First-principles data

compound	system	functional	remark	result
amorphous ternary oxide containing indium and zinc in a mole ratio of 5 to 1	In atom (with a share of the trapped electrons; neighbours O at 2.12, 2.16 and 2.19 Å; nearest metal Zn at 2.78 Å; 2.99 Å from the defect) at interstitial H (charge -1; as a hydroxyl; nearest metals Zn at 2.5 Å, In at 2.6 Å, In at 2.8 Å, In at 2.9 Å and In at 2.9 Å)	HSE06 ΔSCF on r²SCAN geometries	not checked against measurements; a learned potential made the glass; it may ionize in a larger cell; metals trap two of the electrons, and in HSE06 such forms are almost never as stable as charge +1; includes a lasting rearrangement of the glass; without the cell's charged background, about 0.2 eV higher per unit of positive charge	ΔBE(In 3d) relative to the In mean in the defect-free film -0.65 eV
interstitial O at the coincidence interface of Al-terminated θ-CuAl2(001) with two sheets of graphene	1.08 nm² per solute atom, 3:20 coincidence of surface unit cells, 15° in-plane rotation, strain in graphene of 3.5% and -0.4%	RPBE+D4	the same calculation in r2SCAN missed its lab check; an idealized interface, with no sites tried inside the graphene	ΔW_sep per solute atom (Rice-Wang), solute on the CuAl2 fracture surface, negative for embrittlement -0.06 eV
dissociative ionization of gas-phase PH2I by electron impact to give PH2⁺ + I + 2e⁻	-	r²SCAN-D4//ωB97X-D3(BJ)	not checked against measurements	thermochemical threshold at 0 K 12.24 eV
zinc- and hafnium-codoped wurtzite GaN, with 12.5% and 12.5% of cation sites occupied, respectively	stress-free, single Ga36Zn6Hf6N48 special quasirandom structure, collective polarization reversal through the hexagonal-BN-like intermediate	PBEsol	not checked against measurements	polarisation switching barrier 295.9 meV per formula unit; ΔE(reversed − initial), same dopant site occupancy -3.4 meV per formula unit; spontaneous polarization P_s (half the switched charge along c) 124.8 μC/cm²